ClF3 on fluorinated monoclinic HfO2(001) with F_br at 7.6 nm⁻², coverage 0.95 per nm², reacted: split into F2Cl (on O) and F (on Hf), 1 Cl-F bond opened by rev-vdW-DF2//r2SCAN+rVV10 (remark: not checked against measurements; one of several forms of this termination; the surface is metastable, as it has a lower form; other products may be lower) -> reactive adsorption energy E_ads vs. gas-phase adsorbate (more negative = stronger binding) -1.59 eV
monoclinic (P21/c) Hf0.5Zr0.5O2 with Ti on 3.12% of the cation sites, stress-free, one quasi-random Zr16Hf15TiO64 cell by DFT (LDA) (remark: not checked against measurements) -> average high-frequency dielectric constant ε_∞ 5.22
OH-terminated amorphous InGaZnO4 (6.9 OH nm⁻²), surface In atom (bonded to 4 O, and to C of the adsorbate; 1.4 Å below the adsorbate-free surface's top heavy atom) beside reacted CO (turned into CHO2 (with OH from the slab, on In and Zn)), coverage 0.86 per nm² by r2SCAN ΔSCF on r2SCAN+rVV10 geometries (remark: its lab check passed, but had no case like this; one small patch, and a learned potential made the glass; the surface is metastable, as it has a lower form; other products may be lower) -> In 3d5/2 core-level shift with respect to the substrate line 0.64 eV, In 3d5/2 initial-state shift vs. the substrate line 0.48 eV, In 3d5/2 core-level shift from the substrate line (final-state part only) 0.16 eV
B at the Σ = 5 (210)[001] symmetric tilt grain boundary in bcc Mo, substituting for Mo, 1.13 solute atoms per nm² by r2SCAN + Landauer transport (remark: this method missed its lab check on pure metals' clean boundaries; the solute changed the boundary's structure; may not be converged) -> solute-induced increase in specific grain boundary resistance -0.083 fΩ m², RA product 0.863 fΩ m², average reflection probability R 51.1 %, specific Landauer conductance (per unit area) 0.5924 ×10¹⁵ S/m²